Relaxed structures from a DFT study of the reaction O-H* + O-Zr(OH)3* → (O)2Zr(OH)2* + H2O (condensation; following O-H* + ZrCl4 → O-ZrCl3* + HCl and then O-ZrCl3* + H2O → O-ZrCl2(OH)* + HCl and then O-ZrCl2(OH)* + H2O → O-ZrCl(OH)2* + HCl and then O-ZrCl(OH)2* + H2O → O-Zr(OH)3* + HCl; the grafted Zr is bonded to one O and one OH of the surface) on amorphous SiO2 with 4.1 OH per nm²

They can include metastable forms, forms that only their symmetry keeps from distorting, and reference structures, such as a clean host or a free molecule. Many lattices were held, and may come from another functional. Learned potentials proposed many of the starting structures, and made any amorphous part.

A slab (14 H, 63 O, 29 Si and 1 Zr atoms), relaxed in r2SCAN+rVV10 with the first 34 atoms held:
107
Lattice="12.0481 0 0 -0.1842 12.0409 0 0 0 27.5" pbc="T T F"
H 6.495 8.504 6
H 1.397 2.37 6.221
H 5.891 4.253 6.189
H 11.44 11.547 6.236
O 0.269 11.59 6.618
O 0.771 2.226 6.933
O 8.161 3.645 7.092
H 10.634 4.226 7.212
Si 6.606 3.958 7.436
Si 6.571 8.685 7.449
Si 0.771 0.764 7.654
O 7.192 10.182 7.744
H 2.94 4.14 7.884
Si 9.444 3.98 8.027
O 5.941 2.668 8.148
O 7.549 7.546 8.092
O 5.076 8.57 8.086
O 2.237 0.405 8.21
O 6.488 5.182 8.481
O 9.145 0.083 8.704
O 11.695 0.874 8.784
O 9.067 5.368 8.81
O 3.884 10.753 8.875
O 9.703 2.679 8.951
Si 7.654 6.183 8.968
Si 7.948 10.878 9
Si 3.326 0.06 9.346
Si 10.2 1.178 9.301
Si 4.285 9.267 9.312
O 8.806 9.659 9.647
O 2.968 8.441 9.835
O 6.863 11.426 10.101
O 5.329 9.28 10.562
O 2.308 11.819 10.685
Si 3.004 4.287 9.33
O 2.987 5.883 9.462
O 4.476 1.165 9.665
Si 5.367 2.521 9.681
O 4.38 3.752 9.989
O 1.8 3.56 10.145
O 7.296 6.451 10.519
Si 2.851 7.017 10.574
O 10.306 1.071 10.905
O 6.503 2.644 10.869
Si 9.234 9.49 11.202
O 1.414 6.788 11.294
O 10.733 9.976 11.463
O 11.724 3.232 11.557
O 4.152 7.016 11.56
Si 1.296 3.283 11.665
O 9.015 7.976 11.696
Si 7.098 11.445 11.717
O 9.029 3.152 11.798
Si 10.442 2.326 11.93
Si 7.648 7.141 11.922
Si 4.947 8.406 11.908
Si 2.014 0.266 12.147
O 7.855 0.846 12.129
Si 7.593 2.428 12.063
O 8.243 10.392 12.085
O 1.958 1.9 12.227
O 0.34 11.767 12.365
O 6.404 8.027 12.495
O 1.703 4.548 12.624
Si 1.18 6.092 12.748
O 5.868 11.143 12.724
O 3.911 9.219 12.838
Si 11.459 10.533 12.798
O 7.949 6.07 13.087
O 11.712 6.102 13.336
O 0.259 9.261 13.321
O 2.759 11.601 13.277
O 10.695 1.776 13.412
O 7.234 2.785 13.639
O 1.968 7.121 13.742
O 10.414 11.158 13.879
Si 3.334 10.239 13.96
Si 1.152 8.403 14.372
Si 5.964 11.14 14.381
Si 10.35 0.609 14.485
H 7.813 4.216 14.629
Si 8.242 6.375 14.648
O 6.245 0.637 14.84
O 8.816 0.9 14.901
Si 7.422 1.716 14.921
Si 11.256 6.45 14.881
O 9.719 6.959 14.867
O 2.252 9.461 14.895
O 4.545 10.614 14.939
H 7.121 9.309 15.039
O 7.184 10.276 14.96
O 8.124 4.862 15.304
O 7.171 7.363 15.344
O 0.117 7.713 15.414
O 11.348 0.738 15.754
O 11.445 5.132 15.776
H 11.516 1.625 16.083
H 6.772 6.954 16.152
O 7.287 2.57 16.265
H 10.795 4.926 16.487
Zr 7.698 4.103 17.442
O 6.559 5.77 17.4
O 9.653 4.497 17.679
H 6.037 6.062 18.152
H 10.096 4.463 18.531
O 7.245 3.449 19.195
H 6.935 2.891 19.906

A slab (14 H, 63 O, 29 Si and 1 Zr atoms), relaxed in r2SCAN+rVV10 with the first 34 atoms held:
107
Lattice="12.0481 0 0 -0.1842 12.0409 0 0 0 27.5" pbc="T T F"
H 6.495 8.504 6
H 1.397 2.37 6.221
H 5.891 4.253 6.189
H 11.44 11.547 6.236
O 0.269 11.59 6.618
O 0.771 2.226 6.933
O 8.161 3.645 7.092
H 10.634 4.226 7.212
Si 6.606 3.958 7.436
Si 6.571 8.685 7.449
Si 0.771 0.764 7.654
O 7.192 10.182 7.744
H 2.94 4.14 7.884
Si 9.444 3.98 8.027
O 5.941 2.668 8.148
O 7.549 7.546 8.092
O 5.076 8.57 8.086
O 2.237 0.405 8.21
O 6.488 5.182 8.481
O 9.145 0.083 8.704
O 11.695 0.874 8.784
O 9.067 5.368 8.81
O 3.884 10.753 8.875
O 9.703 2.679 8.951
Si 7.654 6.183 8.968
Si 7.948 10.878 9
Si 3.326 0.06 9.346
Si 10.2 1.178 9.301
Si 4.285 9.267 9.312
O 8.806 9.659 9.647
O 2.968 8.441 9.835
O 6.863 11.426 10.101
O 5.329 9.28 10.562
O 2.308 11.819 10.685
Si 3.002 4.288 9.33
O 2.982 5.884 9.461
O 4.476 1.165 9.665
Si 5.366 2.522 9.681
O 4.381 3.754 9.988
O 1.802 3.56 10.149
O 7.303 6.446 10.521
Si 2.846 7.017 10.575
O 10.316 1.075 10.904
O 6.502 2.644 10.868
Si 9.224 9.49 11.206
O 1.411 6.79 11.296
O 10.719 9.986 11.472
O 11.728 3.233 11.563
O 4.149 7.013 11.558
Si 1.3 3.287 11.671
O 9.008 7.979 11.706
Si 7.101 11.468 11.706
O 9.033 3.166 11.782
Si 10.44 2.336 11.924
Si 7.649 7.126 11.932
Si 4.949 8.399 11.905
O 7.89 0.857 12.097
Si 7.6 2.437 12.057
O 8.225 10.391 12.099
Si 2.02 0.268 12.15
O 1.962 1.901 12.231
O 0.342 11.773 12.379
O 6.404 8.02 12.492
O 1.698 4.554 12.629
O 5.857 11.21 12.707
Si 1.173 6.098 12.754
O 3.924 9.224 12.836
Si 11.466 10.531 12.799
O 7.946 6.063 13.101
O 11.705 6.122 13.336
O 0.27 9.266 13.318
O 2.769 11.599 13.277
O 10.675 1.784 13.413
O 7.245 2.771 13.63
O 1.969 7.125 13.744
O 10.407 11.148 13.885
Si 3.343 10.235 13.962
Si 1.157 8.404 14.378
Si 5.944 11.196 14.356
Si 10.343 0.614 14.477
H 8.034 10.445 14.625
H 7.795 4.267 14.719
Si 8.227 6.414 14.667
O 8.778 0.799 14.842
O 9.706 7.018 14.85
O 6.224 0.671 14.865
Si 7.437 1.728 14.93
Si 11.234 6.473 14.881
O 2.261 9.464 14.896
O 7.133 10.205 14.877
O 4.569 10.606 14.932
H 7.113 8.329 15.206
O 8.101 4.934 15.365
O 7.134 7.367 15.366
O 0.11 7.729 15.412
O 11.312 0.742 15.762
O 11.396 5.152 15.765
H 11.466 1.618 16.127
O 7.404 2.577 16.261
H 10.763 4.977 16.515
H 6.382 6.338 17.031
Zr 7.733 4.093 17.546
O 6.497 5.587 17.625
O 9.681 4.631 17.687
H 10.127 4.615 18.539
O 7.486 3.268 19.267
H 7.13 3.016 20.116

A slab (14 H, 63 O, 29 Si and 1 Zr atoms), relaxed in r2SCAN+rVV10 with the first 34 atoms held:
107
Lattice="12.0481 0 0 -0.1842 12.0409 0 0 0 27.5" pbc="T T F"
H 6.495 8.504 6
H 1.397 2.37 6.221
H 5.891 4.253 6.189
H 11.44 11.547 6.236
O 0.269 11.59 6.618
O 0.771 2.226 6.933
O 8.161 3.645 7.092
H 10.634 4.226 7.212
Si 6.606 3.958 7.436
Si 6.571 8.685 7.449
Si 0.771 0.764 7.654
O 7.192 10.182 7.744
H 2.94 4.14 7.884
Si 9.444 3.98 8.027
O 5.941 2.668 8.148
O 7.549 7.546 8.092
O 5.076 8.57 8.086
O 2.237 0.405 8.21
O 6.488 5.182 8.481
O 9.145 0.083 8.704
O 11.695 0.874 8.784
O 9.067 5.368 8.81
O 3.884 10.753 8.875
O 9.703 2.679 8.951
Si 7.654 6.183 8.968
Si 7.948 10.878 9
Si 3.326 0.06 9.346
Si 10.2 1.178 9.301
Si 4.285 9.267 9.312
O 8.806 9.659 9.647
O 2.968 8.441 9.835
O 6.863 11.426 10.101
O 5.329 9.28 10.562
O 2.308 11.819 10.685
Si 3.003 4.288 9.33
O 2.986 5.885 9.458
O 4.476 1.165 9.665
Si 5.366 2.522 9.681
O 4.381 3.754 9.988
O 1.803 3.562 10.149
O 7.304 6.446 10.522
Si 2.848 7.016 10.573
O 10.315 1.075 10.904
O 6.501 2.643 10.868
Si 9.223 9.49 11.207
O 1.411 6.79 11.29
O 10.718 9.989 11.476
O 11.727 3.235 11.558
O 4.15 7.014 11.558
Si 1.299 3.288 11.67
O 9.008 7.98 11.707
Si 7.1 11.468 11.707
O 9.031 3.168 11.779
Si 10.439 2.339 11.922
Si 7.65 7.126 11.932
Si 4.949 8.399 11.906
O 7.89 0.857 12.097
Si 7.6 2.438 12.056
O 8.223 10.391 12.099
Si 2.02 0.268 12.15
O 1.961 1.901 12.23
O 0.342 11.774 12.379
O 6.405 8.019 12.492
O 1.695 4.556 12.628
Si 1.171 6.101 12.748
O 5.857 11.213 12.708
O 3.926 9.224 12.836
Si 11.464 10.534 12.804
O 7.949 6.063 13.102
O 11.701 6.132 13.322
O 0.266 9.269 13.325
O 2.768 11.598 13.277
O 10.672 1.791 13.411
O 7.245 2.773 13.629
O 1.968 7.127 13.737
O 10.409 11.155 13.891
Si 3.343 10.235 13.962
Si 1.157 8.403 14.378
Si 5.944 11.198 14.358
Si 10.344 0.623 14.479
H 8.036 10.456 14.646
H 7.808 4.263 14.723
Si 8.231 6.411 14.668
O 8.778 0.805 14.843
O 6.225 0.673 14.866
Si 7.436 1.732 14.93
Si 11.238 6.468 14.873
O 9.711 7.014 14.855
O 2.263 9.461 14.895
O 7.132 10.206 14.879
O 4.569 10.608 14.932
H 7.115 8.326 15.205
O 8.114 4.932 15.367
O 7.138 7.364 15.367
O 0.114 7.722 15.412
O 11.413 5.134 15.736
O 11.313 0.764 15.762
H 11.467 1.644 16.115
O 7.4 2.582 16.261
H 10.798 4.941 16.494
H 6.47 6.362 17.077
Zr 7.785 4.077 17.555
O 9.751 4.539 17.675
O 6.615 5.618 17.675
H 10.219 4.488 18.513
O 7.529 3.234 19.268
H 7.157 3.023 20.121

A slab (14 H, 63 O, 29 Si and 1 Zr atoms), relaxed in r2SCAN+rVV10 with the first 34 atoms held:
107
Lattice="12.0481 0 0 -0.1842 12.0409 0 0 0 27.5" pbc="T T F"
H 6.495 8.504 6
H 1.397 2.37 6.221
H 5.891 4.253 6.189
H 11.44 11.547 6.236
O 0.269 11.59 6.618
O 0.771 2.226 6.933
O 8.161 3.645 7.092
H 10.634 4.226 7.212
Si 6.606 3.958 7.436
Si 6.571 8.685 7.449
Si 0.771 0.764 7.654
O 7.192 10.182 7.744
H 2.94 4.14 7.884
Si 9.444 3.98 8.027
O 5.941 2.668 8.148
O 7.549 7.546 8.092
O 5.076 8.57 8.086
O 2.237 0.405 8.21
O 6.488 5.182 8.481
O 9.145 0.083 8.704
O 11.695 0.874 8.784
O 9.067 5.368 8.81
O 3.884 10.753 8.875
O 9.703 2.679 8.951
Si 7.654 6.183 8.968
Si 7.948 10.878 9
Si 3.326 0.06 9.346
Si 10.2 1.178 9.301
Si 4.285 9.267 9.312
O 8.806 9.659 9.647
O 2.968 8.441 9.835
O 6.863 11.426 10.101
O 5.329 9.28 10.562
O 2.308 11.819 10.685
Si 2.995 4.293 9.333
O 2.97 5.889 9.475
O 4.477 1.167 9.667
Si 5.365 2.527 9.68
O 4.373 3.755 9.986
O 1.791 3.576 10.156
O 7.308 6.446 10.525
Si 2.842 7.023 10.588
O 10.326 1.073 10.903
O 6.51 2.669 10.854
Si 9.228 9.487 11.204
O 1.417 6.795 11.335
O 10.731 9.977 11.436
O 11.738 3.227 11.599
O 4.146 7.023 11.571
Si 1.308 3.294 11.683
O 9.008 7.979 11.714
Si 7.111 11.472 11.706
O 9.055 3.163 11.799
Si 10.454 2.314 11.947
Si 7.648 7.124 11.94
Si 4.951 8.408 11.91
Si 7.609 2.446 12.039
Si 2.03 0.285 12.144
O 7.896 0.869 12.056
O 8.239 10.399 12.098
O 1.991 1.915 12.229
O 0.346 11.801 12.344
O 6.406 8.027 12.494
O 1.716 4.554 12.649
Si 11.499 10.532 12.745
O 5.878 11.227 12.723
Si 1.196 6.095 12.794
O 3.931 9.244 12.836
O 7.923 6.061 13.119
O 0.365 9.281 13.202
O 2.781 11.626 13.273
O 10.691 1.741 13.428
O 11.735 6.081 13.413
O 7.232 2.765 13.609
O 1.979 7.131 13.786
O 10.455 11.103 13.858
Si 3.358 10.267 13.957
Si 1.184 8.459 14.34
Si 5.954 11.213 14.374
Si 10.344 0.552 14.48
O 8.746 0.711 14.731
H 7.737 4.282 14.736
Si 8.218 6.43 14.682
H 8.032 10.468 14.693
O 9.692 7.068 14.789
O 6.213 0.69 14.893
Si 7.462 1.707 14.887
Si 11.231 6.591 14.892
O 2.273 9.506 14.892
O 7.126 10.211 14.905
O 4.574 10.626 14.939
H 7.09 8.316 15.231
O 8.137 4.92 15.363
O 7.125 7.356 15.392
O 0.074 7.882 15.363
O 11.201 0.667 15.825
O 11.374 5.409 15.985
O 7.55 2.566 16.213
H 10.976 1.436 16.399
H 11.142 3.521 16.696
H 10.789 5.623 16.761
O 10.44 2.947 17.043
Zr 8.685 3.827 17.314
O 9.346 5.72 17.62
H 9.245 6.309 18.37
O 7.985 3.435 19.06
H 7.361 2.994 19.634

A slab (14 H, 63 O, 29 Si and 1 Zr atoms), relaxed in r2SCAN+rVV10 with the first 34 atoms held:
107
Lattice="12.0481 0 0 -0.1842 12.0409 0 0 0 27.5" pbc="T T F"
H 6.495 8.504 6
H 1.397 2.37 6.221
H 5.891 4.253 6.189
H 11.44 11.547 6.236
O 0.269 11.59 6.618
O 0.771 2.226 6.933
O 8.161 3.645 7.092
H 10.634 4.226 7.212
Si 6.606 3.958 7.436
Si 6.571 8.685 7.449
Si 0.771 0.764 7.654
O 7.192 10.182 7.744
H 2.94 4.14 7.884
Si 9.444 3.98 8.027
O 5.941 2.668 8.148
O 7.549 7.546 8.092
O 5.076 8.57 8.086
O 2.237 0.405 8.21
O 6.488 5.182 8.481
O 9.145 0.083 8.704
O 11.695 0.874 8.784
O 9.067 5.368 8.81
O 3.884 10.753 8.875
O 9.703 2.679 8.951
Si 7.654 6.183 8.968
Si 7.948 10.878 9
Si 3.326 0.06 9.346
Si 10.2 1.178 9.301
Si 4.285 9.267 9.312
O 8.806 9.659 9.647
O 2.968 8.441 9.835
O 6.863 11.426 10.101
O 5.329 9.28 10.562
O 2.308 11.819 10.685
Si 3.004 4.29 9.338
O 2.982 5.884 9.501
O 4.479 1.167 9.669
Si 5.373 2.524 9.681
O 4.384 3.754 9.988
O 1.808 3.557 10.161
O 7.283 6.428 10.519
Si 2.839 7.029 10.603
O 6.526 2.676 10.848
O 10.371 1.072 10.896
Si 9.226 9.472 11.199
O 1.415 6.793 11.347
O 10.755 9.887 11.418
O 11.746 3.239 11.603
O 4.13 7.056 11.603
Si 1.313 3.281 11.684
O 9 7.957 11.682
Si 7.14 11.502 11.713
O 9.097 3.177 11.801
Si 10.48 2.303 11.948
Si 7.635 7.125 11.918
Si 4.958 8.429 11.924
O 7.999 0.887 11.952
Si 7.65 2.448 12.011
Si 2.011 0.258 12.144
O 8.233 10.385 12.093
O 1.955 1.886 12.241
O 0.349 11.713 12.32
O 6.419 8.05 12.476
O 1.724 4.538 12.652
Si 11.529 10.428 12.727
Si 1.19 6.076 12.798
O 5.938 11.412 12.806
O 4.018 9.294 12.9
O 7.895 6.09 13.123
O 0.376 9.191 13.252
O 2.746 11.611 13.286
O 10.744 1.692 13.416
O 11.723 6.076 13.396
O 7.275 2.718 13.582
O 2.008 7.073 13.802
O 10.47 10.995 13.812
Si 3.373 10.293 14.001
Si 10.404 0.447 14.415
Si 1.21 8.38 14.391
Si 5.967 11.378 14.465
O 8.792 0.573 14.603
Si 8.194 6.62 14.639
O 9.685 7.234 14.698
Si 7.684 1.744 14.873
Si 11.151 6.537 14.878
O 2.308 9.454 14.91
H 7.995 10.602 14.852
H 7.628 4.497 14.96
O 7.084 10.298 14.972
O 4.549 10.81 14.97
O 6.361 0.816 15.104
H 7.076 8.547 15.139
O 7.112 7.582 15.301
O 0.12 7.729 15.417
O 8.111 5.179 15.457
O 11.251 0.503 15.766
O 10.958 5.31 15.88
O 8.239 2.689 16.036
H 11.207 1.342 16.295
H 11.934 3.213 16.628
Zr 9.542 4.076 16.808
O 11.101 2.823 16.914
O 9.249 6.209 17.781
H 9.984 6.832 17.765
O 8.986 3.934 18.713
H 9.055 5.978 18.703
H 8.823 3.089 19.14

A slab (12 H, 62 O, 29 Si and 1 Zr atoms), relaxed in r2SCAN+rVV10 with the first 34 atoms held:
104
Lattice="12.0481 0 0 -0.1842 12.0409 0 0 0 27.5" pbc="T T F"
H 6.495 8.504 6
H 1.397 2.37 6.221
H 5.891 4.253 6.189
H 11.44 11.547 6.236
O 0.269 11.59 6.618
O 0.771 2.226 6.933
O 8.161 3.645 7.092
H 10.634 4.226 7.212
Si 6.606 3.958 7.436
Si 6.571 8.685 7.449
Si 0.771 0.764 7.654
O 7.192 10.182 7.744
H 2.94 4.14 7.884
Si 9.444 3.98 8.027
O 5.941 2.668 8.148
O 7.549 7.546 8.092
O 5.076 8.57 8.086
O 2.237 0.405 8.21
O 6.488 5.182 8.481
O 9.145 0.083 8.704
O 11.695 0.874 8.784
O 9.067 5.368 8.81
O 3.884 10.753 8.875
O 9.703 2.679 8.951
Si 7.654 6.183 8.968
Si 7.948 10.878 9
Si 3.326 0.06 9.346
Si 10.2 1.178 9.301
Si 4.285 9.267 9.312
O 8.806 9.659 9.647
O 2.968 8.441 9.835
O 6.863 11.426 10.101
O 5.329 9.28 10.562
O 2.308 11.819 10.685
Si 3.005 4.293 9.334
O 2.979 5.888 9.484
O 4.473 1.168 9.666
Si 5.369 2.524 9.678
O 4.381 3.755 9.987
O 1.805 3.572 10.161
O 7.312 6.414 10.533
Si 2.844 7.026 10.591
O 6.518 2.663 10.84
O 10.373 1.088 10.898
Si 9.21 9.471 11.208
O 1.412 6.796 11.329
O 10.723 9.935 11.457
O 11.736 3.267 11.588
O 4.131 7.041 11.592
Si 1.304 3.294 11.679
O 9.006 7.956 11.692
Si 7.132 11.503 11.708
O 9.069 3.191 11.778
Si 10.461 2.34 11.927
Si 7.653 7.096 11.95
Si 4.965 8.411 11.915
O 7.996 0.883 11.956
Si 7.633 2.446 12.011
Si 2.016 0.271 12.142
O 8.212 10.379 12.1
O 1.952 1.901 12.234
O 0.351 11.741 12.34
O 6.419 8.027 12.471
O 1.71 4.55 12.658
Si 1.197 6.094 12.782
Si 11.499 10.484 12.759
O 5.909 11.395 12.772
O 3.996 9.276 12.871
O 7.922 6.088 13.173
O 0.335 9.228 13.273
O 2.764 11.622 13.276
O 10.716 1.764 13.41
O 11.729 6.094 13.4
O 7.231 2.713 13.564
O 2.002 7.106 13.78
O 10.471 11.083 13.865
Si 3.382 10.29 13.973
Si 10.369 0.547 14.432
Si 1.219 8.42 14.373
Si 5.955 11.354 14.428
O 8.761 0.66 14.629
Si 8.184 6.615 14.708
O 9.687 7.298 14.678
Si 11.142 6.664 14.821
H 8.02 10.637 14.788
Si 7.567 1.759 14.865
O 2.309 9.481 14.898
O 7.117 10.327 14.929
O 4.565 10.749 14.954
O 6.275 0.797 15.05
H 7.09 8.595 15.068
O 7.102 7.642 15.277
O 0.147 7.763 15.417
O 8.229 5.35 15.675
O 11.22 0.701 15.778
O 10.954 5.393 15.883
H 11.695 4.806 16.104
H 11.188 1.58 16.223
O 7.972 2.614 16.152
Zr 9.148 4.062 16.808
O 10.955 3.075 17.014
H 11.246 2.798 17.889
O 8.702 4.489 18.63
H 8.053 4.971 19.144

A slab (12 H, 62 O, 29 Si and 1 Zr atoms), relaxed in r2SCAN+rVV10 with the first 34 atoms held:
104
Lattice="12.0481 0 0 -0.1842 12.0409 0 0 0 27.5" pbc="T T F"
H 6.495 8.504 6
H 1.397 2.37 6.221
H 5.891 4.253 6.189
H 11.44 11.547 6.236
O 0.269 11.59 6.618
O 0.771 2.226 6.933
O 8.161 3.645 7.092
H 10.634 4.226 7.212
Si 6.606 3.958 7.436
Si 6.571 8.685 7.449
Si 0.771 0.764 7.654
O 7.192 10.182 7.744
H 2.94 4.14 7.884
Si 9.444 3.98 8.027
O 5.941 2.668 8.148
O 7.549 7.546 8.092
O 5.076 8.57 8.086
O 2.237 0.405 8.21
O 6.488 5.182 8.481
O 9.145 0.083 8.704
O 11.695 0.874 8.784
O 9.067 5.368 8.81
O 3.884 10.753 8.875
O 9.703 2.679 8.951
Si 7.654 6.183 8.968
Si 7.948 10.878 9
Si 3.326 0.06 9.346
Si 10.2 1.178 9.301
Si 4.285 9.267 9.312
O 8.806 9.659 9.647
O 2.968 8.441 9.835
O 6.863 11.426 10.101
O 5.329 9.28 10.562
O 2.308 11.819 10.685
Si 3.018 4.293 9.337
O 2.993 5.886 9.5
O 4.475 1.166 9.667
Si 5.375 2.518 9.678
O 4.396 3.755 9.99
O 1.823 3.558 10.157
O 7.298 6.407 10.53
Si 2.837 7.029 10.602
O 6.537 2.637 10.831
O 10.39 1.09 10.896
Si 9.208 9.461 11.203
O 1.408 6.796 11.335
O 10.732 9.9 11.434
O 11.749 3.282 11.575
O 4.122 7.059 11.608
Si 1.318 3.299 11.679
O 9 7.946 11.682
Si 7.14 11.508 11.712
O 9.089 3.19 11.77
Si 10.485 2.349 11.915
Si 7.641 7.101 11.936
Si 4.962 8.424 11.923
O 8.043 0.873 11.962
Si 7.657 2.433 11.997
Si 2.005 0.266 12.14
O 8.206 10.366 12.097
O 1.937 1.893 12.236
O 0.34 11.723 12.331
O 6.419 8.034 12.468
O 1.73 4.553 12.646
Si 11.507 10.445 12.735
Si 1.189 6.09 12.795
O 5.925 11.456 12.792
O 4.032 9.302 12.902
O 7.908 6.1 13.17
O 0.342 9.221 13.296
O 2.739 11.617 13.282
O 10.756 1.76 13.398
O 11.73 6.097 13.403
O 7.258 2.715 13.543
O 2.016 7.102 13.778
O 10.437 11.047 13.813
Si 3.382 10.305 13.995
Si 10.413 0.523 14.373
Si 1.214 8.387 14.397
Si 5.963 11.431 14.453
O 8.849 0.703 14.725
Si 8.206 6.689 14.67
O 9.709 7.282 14.699
Si 7.658 1.839 14.896
Si 11.155 6.551 14.891
O 2.31 9.474 14.905
O 7.107 10.374 14.945
H 8.011 10.7 14.856
O 4.555 10.841 14.96
O 6.368 0.858 15.097
H 7.103 8.66 15.074
O 7.127 7.7 15.26
H 7.493 4.66 15.393
O 0.146 7.725 15.432
O 8.128 5.355 15.633
O 11.414 0.648 15.657
O 10.938 5.295 15.849
O 8.095 2.856 16.031
H 11.512 11.861 16.056
Zr 9.61 4.089 16.83
H 11.213 1.92 16.918
O 10.8 2.684 17.345
O 9.081 4.897 18.499
H 8.505 5.593 18.819

A slab (12 H, 62 O, 29 Si and 1 Zr atoms), relaxed in r2SCAN+rVV10 with the first 34 atoms held:
104
Lattice="12.0481 0 0 -0.1842 12.0409 0 0 0 27.5" pbc="T T F"
H 6.495 8.504 6
H 1.397 2.37 6.221
H 5.891 4.253 6.189
H 11.44 11.547 6.236
O 0.269 11.59 6.618
O 0.771 2.226 6.933
O 8.161 3.645 7.092
H 10.634 4.226 7.212
Si 6.606 3.958 7.436
Si 6.571 8.685 7.449
Si 0.771 0.764 7.654
O 7.192 10.182 7.744
H 2.94 4.14 7.884
Si 9.444 3.98 8.027
O 5.941 2.668 8.148
O 7.549 7.546 8.092
O 5.076 8.57 8.086
O 2.237 0.405 8.21
O 6.488 5.182 8.481
O 9.145 0.083 8.704
O 11.695 0.874 8.784
O 9.067 5.368 8.81
O 3.884 10.753 8.875
O 9.703 2.679 8.951
Si 7.654 6.183 8.968
Si 7.948 10.878 9
Si 3.326 0.06 9.346
Si 10.2 1.178 9.301
Si 4.285 9.267 9.312
O 8.806 9.659 9.647
O 2.968 8.441 9.835
O 6.863 11.426 10.101
O 5.329 9.28 10.562
O 2.308 11.819 10.685
Si 3.007 4.29 9.336
O 2.989 5.885 9.496
O 4.477 1.166 9.668
Si 5.37 2.522 9.677
O 4.384 3.753 9.989
O 1.81 3.557 10.156
O 7.291 6.415 10.527
Si 2.839 7.028 10.598
O 6.529 2.665 10.833
O 10.379 1.083 10.897
Si 9.215 9.47 11.205
O 1.409 6.795 11.33
O 10.738 9.896 11.443
O 11.745 3.258 11.592
O 4.124 7.057 11.606
Si 1.313 3.287 11.679
O 8.996 7.954 11.686
Si 7.139 11.508 11.713
O 9.089 3.189 11.786
O 8.018 0.885 11.943
Si 10.477 2.326 11.935
Si 7.636 7.114 11.927
Si 4.957 8.426 11.923
Si 7.649 2.445 11.995
Si 2.007 0.26 12.142
O 8.215 10.377 12.098
O 1.948 1.889 12.237
O 0.345 11.716 12.322
O 6.415 8.039 12.474
O 1.729 4.546 12.643
Si 11.514 10.444 12.748
Si 1.191 6.082 12.784
O 5.932 11.442 12.804
O 4.026 9.3 12.901
O 7.899 6.099 13.153
O 0.347 9.205 13.291
O 2.739 11.61 13.285
O 10.732 1.736 13.414
O 11.724 6.084 13.38
O 7.245 2.714 13.551
O 2.01 7.086 13.779
O 10.464 11.041 13.829
Si 3.373 10.295 14
Si 10.399 0.497 14.42
Si 1.211 8.377 14.398
Si 5.957 11.408 14.463
O 8.791 0.622 14.628
Si 8.201 6.666 14.655
O 9.704 7.249 14.705
Si 7.659 1.781 14.86
Si 11.158 6.535 14.865
O 2.314 9.45 14.911
H 7.995 10.661 14.864
O 7.088 10.343 14.97
O 4.546 10.825 14.968
O 6.347 0.844 15.108
H 7.09 8.621 15.105
H 7.491 4.625 15.255
O 7.128 7.659 15.284
O 0.145 7.692 15.428
O 8.122 5.289 15.571
O 11.264 0.58 15.758
O 10.941 5.253 15.81
O 8.196 2.758 16.008
H 11.169 1.344 16.375
Zr 9.63 4.042 16.746
O 10.914 2.657 17.361
H 11.599 2.647 18.032
O 9.122 4.893 18.381
H 8.655 5.606 18.816

A slab (12 H, 62 O, 29 Si and 1 Zr atoms), relaxed in r2SCAN+rVV10 with the first 34 atoms held:
104
Lattice="12.0481 0 0 -0.1842 12.0409 0 0 0 27.5" pbc="T T F"
H 6.495 8.504 6
H 1.397 2.37 6.221
H 5.891 4.253 6.189
H 11.44 11.547 6.236
O 0.269 11.59 6.618
O 0.771 2.226 6.933
O 8.161 3.645 7.092
H 10.634 4.226 7.212
Si 6.606 3.958 7.436
Si 6.571 8.685 7.449
Si 0.771 0.764 7.654
O 7.192 10.182 7.744
H 2.94 4.14 7.884
Si 9.444 3.98 8.027
O 5.941 2.668 8.148
O 7.549 7.546 8.092
O 5.076 8.57 8.086
O 2.237 0.405 8.21
O 6.488 5.182 8.481
O 9.145 0.083 8.704
O 11.695 0.874 8.784
O 9.067 5.368 8.81
O 3.884 10.753 8.875
O 9.703 2.679 8.951
Si 7.654 6.183 8.968
Si 7.948 10.878 9
Si 3.326 0.06 9.346
Si 10.2 1.178 9.301
Si 4.285 9.267 9.312
O 8.806 9.659 9.647
O 2.968 8.441 9.835
O 6.863 11.426 10.101
O 5.329 9.28 10.562
O 2.308 11.819 10.685
Si 3.006 4.29 9.337
O 2.984 5.885 9.5
O 4.478 1.167 9.668
Si 5.372 2.523 9.68
O 4.384 3.754 9.988
O 1.809 3.557 10.158
O 7.287 6.421 10.523
Si 2.839 7.029 10.602
O 6.527 2.671 10.842
O 10.378 1.08 10.897
Si 9.223 9.47 11.201
O 1.411 6.793 11.34
O 10.75 9.888 11.426
O 11.746 3.252 11.603
O 4.127 7.057 11.605
Si 1.314 3.285 11.682
O 8.998 7.955 11.682
Si 7.142 11.505 11.713
O 9.093 3.183 11.797
O 8.012 0.886 11.942
Si 10.48 2.316 11.943
Si 7.635 7.119 11.922
Si 4.958 8.428 11.924
Si 7.649 2.445 12.004
Si 2.01 0.259 12.143
O 8.227 10.381 12.094
O 1.951 1.888 12.238
O 0.349 11.713 12.321
O 6.417 8.045 12.475
O 1.73 4.542 12.647
Si 11.526 10.431 12.733
Si 1.194 6.079 12.794
O 5.94 11.429 12.808
O 4.023 9.3 12.899
O 7.898 6.096 13.139
O 0.366 9.195 13.268
O 2.746 11.614 13.286
O 10.738 1.715 13.418
O 11.729 6.075 13.397
O 7.258 2.709 13.568
O 2.015 7.078 13.793
O 10.468 11.013 13.813
Si 3.375 10.297 14
Si 10.4 0.465 14.411
Si 1.217 8.379 14.394
Si 5.965 11.39 14.467
O 8.79 0.589 14.607
Si 8.204 6.648 14.644
O 9.7 7.25 14.692
Si 7.674 1.756 14.866
Si 11.157 6.549 14.874
O 2.312 9.457 14.909
H 7.996 10.62 14.867
O 7.085 10.312 14.973
O 4.549 10.819 14.97
O 6.357 0.826 15.113
H 7.08 8.582 15.128
H 7.525 4.586 15.168
O 7.123 7.618 15.293
O 0.14 7.713 15.423
O 8.144 5.244 15.519
O 11.253 0.531 15.757
O 10.939 5.29 15.849
O 8.231 2.712 16.023
H 11.169 1.317 16.349
Zr 9.628 4.041 16.74
O 11.027 2.704 17.223
H 11.936 2.893 17.472
O 9.077 4.817 18.389
H 9.068 5.212 19.258
